C14H16O8S (P21) by r2SCAN+rVV10 → shortest H–O bond length 0.97 angstrom, shortest C–H bond length 1.08 angstrom, shortest C–O bond length 1.20 angstrom, nearest-neighbour spacing d(C–C) 1.39 angstrom, shortest O–S bond length 1.43 angstrom
Nd2MgGe2 (P4/mbm, #127) by DFT-r2SCAN → nearest-neighbour spacing d(Ge–Ge) 2.53 angstrom, shortest Mg–Ge bond length 2.98 angstrom, shortest Nd–Ge bond length 3.06 angstrom
Mg5Rh4Ir (P4/mmm, #123) by DFT-r2SCAN → shortest Mg–Rh bond length 2.67 angstrom, shortest Mg–Ir bond length 2.68 angstrom
Ba(BF4)3 (P63/m) by DFT-r2SCAN → shortest B–F bond length 1.39 angstrom, shortest Ba–F bond length 2.67 angstrom
C11H17Br2N3Zn (P-1) by r2SCAN+rVV10 → shortest H–C bond length 1.08 angstrom, shortest N–C bond length 1.28 angstrom, shortest N–Zn bond length 2.13 angstrom, shortest Zn–Br bond length 2.43 angstrom
FeIr2Pt (P2/m, #10) by DFT-r2SCAN → shortest Fe–Ir bond length 2.70 angstrom, shortest Ir–Pt bond length 2.70 angstrom
ScPd5Sn (P4/mmm, #123) by DFT-r2SCAN → shortest Pd–Sn bond length 2.66 angstrom, nearest-neighbour spacing d(Pd–Pd) 2.81 angstrom, shortest Sc–Pd bond length 2.81 angstrom
SrPdAl3 (Cmcm, #63) by DFT-r2SCAN → shortest Pd–Al bond length 2.52 angstrom, shortest Sr–Al bond length 3.20 angstrom
TiTe2 (R-3m) by r2SCAN+rVV10 → shortest Ti–Te bond length 2.77 angstrom
C14H14Cl2N2O4 (P21, #4) by r2SCAN+rVV10 → shortest H–N bond length 1.02 angstrom, shortest C–H bond length 1.08 angstrom, shortest C–O bond length 1.21 angstrom, nearest-neighbour spacing d(C–C) 1.39 angstrom, shortest C–Cl bond length 1.77 angstrom
Ti5MoPt4 (P4/mmm, #123) by DFT-r2SCAN → shortest Ti–Pt bond length 2.70 angstrom, shortest Ti–Mo bond length 2.73 angstrom
La6BiSb3Te2 (C2/m, #12) by r2SCAN+rVV10 → shortest La–Sb bond length 3.22 angstrom, shortest La–Bi bond length 3.28 angstrom, shortest La–Te bond length 3.29 angstrom
LaMg8Al4 (I4/mmm, #139) by DFT-r2SCAN → nearest-neighbour spacing d(Al–Al) 2.86 angstrom, shortest Mg–Al bond length 2.87 angstrom, nearest-neighbour spacing d(Mg–Mg) 2.95 angstrom, shortest La–Mg bond length 3.47 angstrom
NaYbMnS3 (P21/m, #11) by DFT-r2SCAN → shortest Mn–S bond length 2.40 angstrom, shortest Yb–S bond length 2.73 angstrom, shortest Na–S bond length 2.97 angstrom
BiInGa2S6 (C2/c, #15) by DFT-r2SCAN → shortest Ga–S bond length 2.27 angstrom, shortest In–S bond length 2.56 angstrom, shortest Bi–S bond length 2.71 angstrom
bromapatite (Ca5(PO4)3Br) by DFT-r2SCAN → shortest P–O bond length 1.53 angstrom, shortest Ca–O bond length 2.27 angstrom, shortest Ca–Br bond length 3.06 angstrom
Pd6AuGa2 (Fmmm, #69) by DFT-r2SCAN → shortest Pd–Ga bond length 2.60 angstrom, shortest Pd–Au bond length 2.70 angstrom
La2Ga3Si (Pmm2, #25) by DFT-r2SCAN → shortest Ga–Si bond length 2.42 angstrom, nearest-neighbour spacing d(Ga–Ga) 2.43 angstrom, shortest La–Ga bond length 3.30 angstrom, shortest La–Si bond length 3.30 angstrom
Y12Fe6Bi (Im-3, #204) by DFT-r2SCAN → nearest-neighbour spacing d(Fe–Fe) 2.17 angstrom, shortest Y–Fe bond length 2.75 angstrom, shortest Y–Bi bond length 3.53 angstrom
HfPd6Al (P4/mmm) by DFT-r2SCAN → shortest Pd–Al bond length 2.74 angstrom, nearest-neighbour spacing d(Pd–Pd) 2.74 angstrom, shortest Hf–Pd bond length 2.79 angstrom
Ti2CTe2 (P-3m1, #164) by r2SCAN+rVV10 → shortest Ti–C bond length 2.20 angstrom, shortest Ti–Te bond length 2.81 angstrom
Co3Pd3Pt2 (Cmmm, #65) by DFT-r2SCAN → shortest Co–Pd bond length 2.60 angstrom, shortest Co–Pt bond length 2.66 angstrom
Rb2TeI4Br2 (C2/m) by r2SCAN+rVV10 → shortest Te–Br bond length 2.72 angstrom, shortest Te–I bond length 2.94 angstrom, shortest Rb–Br bond length 3.47 angstrom
PbAu2Cl8 (I422, #97) by r2SCAN+rVV10 → shortest Au–Cl bond length 2.30 angstrom, shortest Pb–Cl bond length 3.00 angstrom
Ag3TcBr7 (Cm) by r2SCAN+rVV10 → shortest Tc–Br bond length 2.48 angstrom, shortest Ag–Br bond length 2.61 angstrom
CaIr4Si3 (P4/mmm, #123) by DFT-r2SCAN → shortest Ir–Si bond length 2.35 angstrom, shortest Ca–Si bond length 3.12 angstrom
Y6WBi2 (P-62m, #189) by r2SCAN+rVV10 → shortest Y–W bond length 2.94 angstrom, shortest Y–Bi bond length 3.21 angstrom
PtC10N2H8Cl4 (P-1, #2) by r2SCAN+rVV10 → shortest H–C bond length 1.08 angstrom, shortest N–C bond length 1.34 angstrom, nearest-neighbour spacing d(C–C) 1.38 angstrom, shortest C–Cl bond length 1.72 angstrom, shortest N–Pt bond length 2.01 angstrom, shortest Pt–Cl bond length 2.31 angstrom
Mg5Pd3Ag (P63/mcm) by DFT-r2SCAN → shortest Mg–Pd bond length 2.63 angstrom, shortest Mg–Ag bond length 2.78 angstrom, nearest-neighbour spacing d(Mg–Mg) 2.80 angstrom
Fr2NpO2Br4 (P21/c, #14) by r2SCAN+U → shortest Np–O bond length 1.76 angstrom, shortest Np–Br bond length 2.82 angstrom, shortest Fr–O bond length 3.36 angstrom
Mg2PdSn2 (C2/m) by DFT-r2SCAN → shortest Pd–Sn bond length 2.70 angstrom, shortest Mg–Pd bond length 2.75 angstrom
Sc3Ir2In3 (P-62m) by DFT-r2SCAN → shortest Sc–Ir bond length 2.77 angstrom, shortest Ir–In bond length 2.94 angstrom